Calculations on HfNb2VC4 (I4/mmm) with r²SCAN+SOC (remark: doubtful: it includes the strain energy of another functional's geometry) yield an E_f of -0.71 eV per atom.